Simulation summary

[PBEsol] ordered HgS0.5Se0.5 in #122 (remark: without LO-TO splitting): highest zone-center phonon = 262 cm⁻¹